We ran r2SCAN molecular dynamics on one impact of a neutral 50 eV Ar atom on (101)-oriented α-cristobalite SiO2 with surface fluorine at an areal density of 4.9 × 10¹⁴ cm⁻² (incident along the normal, on a line that passes 0.67 Å from F 0.9 Å above the top and 1.21 Å from Si 0.6 Å below the top, slab at 0 K, depths below the host's highest atom, negative above it) (remark: one trajectory, not a mean) and found that its kinetic energy of the target slab 211.2 fs into the simulation is 17.66 eV and its kinetic energy of the target slab 335.4 fs into the simulation is 11.33 eV.
When one impact of a neutral 50 eV Ar atom on β-Si3N4(0001) with 6.0 NH2 and 6.0 NH per nm², after 6.0 exchanges per nm² of NH2 for Cl (incident along the normal, aimed at a point 0.1 Å from the highest Si atom, on a line that passes 1.00 Å from Cl 1.7 Å above the top and 0.10 Å from Si 0.1 Å below the top, slab at 0 K, depths below the host's highest atom, negative above it) is calculated with r2SCAN molecular dynamics (remark: one trajectory, not a mean), the kinetic energy of the target slab 320.9 fs into the simulation is 6.34 eV.